{"compound": "AuSn2Sb", "space_group": "R-3m", "system": "(11-20) surface, 4.2 Å film", "method": "DFT (LDA)", "remark": "doubtful: it includes the strain energy of another functional's geometry", "surface energy per unit area [J m⁻²]": 0.7}
{"compound": "HgZn2S2Te(1 0 0) surface", "space_group": "Imm2", "system": "film thickness 8.0 Å", "method": "DFT (PBEsol)", "surface energy per unit area [J m⁻²]": 0.3}
{"compound": "Hf2NbGe(1 1 0) surface", "space_group": "P4/mmm", "system": "film thickness 9.8 Å", "method": "MACE-MPA-0 (machine-learned potential)", "surface energy per unit area [J m⁻²]": 1.6}
{"compound": "RbKBi2O4(1 0 0) surface", "space_group": "C2", "system": "film thickness 16.3 Å", "method": "DFT (r2SCAN)", "surface energy per unit area [J m⁻²]": 0.5}
{"compound": "ZnAl(1 0 0) surface", "space_group": "P4/nmm", "system": "film thickness 9.8 Å", "method": "PET-OMat-S (machine-learned potential)", "surface energy per unit area [J m⁻²]": 0.9}
{"compound": "Ag3CuAl2(1 1 0) surface", "space_group": "P4mm", "system": "film thickness 8.6 Å", "method": "HSEsol", "remark": "doubtful: it includes the strain energy of another functional's geometry", "surface energy per unit area [J m⁻²]": 1.1}
{"compound": "Ti5WCo4(1 1 0) surface", "space_group": "P4/mmm", "system": "film thickness 8.5 Å", "method": "HISS", "remark": "doubtful: it includes the strain energy of another functional's geometry", "surface energy per unit area [J m⁻²]": 2.2}
{"compound": "wurtzite lithium bromide(10-10) surface", "system": "film thickness 14.3 Å", "method": "DFT (PBEsol)", "surface energy per unit area [J m⁻²]": 0.2}
{"compound": "ScNiSn(1 1 0) surface", "space_group": "F-43m", "system": "film thickness 4.3 Å", "method": "DFT (LDA)", "surface energy per unit area [J m⁻²]": 1.7}
{"compound": "V4Co5(1 0 0) surface", "space_group": "I4/mmm", "system": "film thickness 7.6 Å", "method": "MEAM (force field)", "surface energy per unit area [J m⁻²]": 2.4}
{"compound": "La3Rh2In3(0 1 0) surface", "space_group": "C2/m", "system": "film thickness 7.2 Å", "method": "hybrid DFT (HSE06)", "remark": "doubtful: it includes the strain energy of another functional's geometry", "surface energy per unit area [J m⁻²]": 1.1}
{"compound": "alpha-NbPt3(1 0 0) surface", "system": "film thickness 4.6 Å", "method": "DFT (r2SCAN)", "surface energy per unit area [J m⁻²]": 1.9}
{"compound": "HgSe", "space_group": "Pmn21", "system": "(100) surface, 7.9 Å film", "method": "sX-LDA", "remark": "doubtful: it includes the strain energy of another functional's geometry", "surface energy per unit area [J m⁻²]": 0.1}
{"compound": "MgIrZn2", "space_group": "I4/mmm", "system": "(100) surface, 7.6 Å film", "method": "DFT (PBEsol)", "surface energy per unit area [J m⁻²]": 1.6}
{"compound": "L12 MnNi3(3 1 1) surface", "system": "film thickness 6.3 Å", "method": "DFT (PBEsol)", "surface energy per unit area [J m⁻²]": 2.8}
{"compound": "TiPtGa", "space_group": "P63/mmc", "system": "(11-20) surface, 4.4 Å film", "method": "PET-MAD-S 1.6 (machine-learned potential)", "surface energy per unit area [J m⁻²]": 1.8}